First-principles data

compound, symmetry, case, functional, binding energy below the valence band edge [eV]
ordered Sn₀.₈₇₅Ge₀.₁₂₅O₂, No. 71, O 1s core-level photoemission, hybrid DFT (HSE06), 527.03
Zn8TeSe7, F-43m, Zn 2p3/2 core level, hybrid DFT (HSE06), 1018.38